Simulation summary

At the SevenNet-0 (machine-learned potential) level, rhombohedral Sn<sub>2</sub>CGe in #160 (remark: doubtful: it relaxed to a cell whose proportions differ from the given one's by over 8%) shows a stiffness matrix element C44 of 16.89 GPa.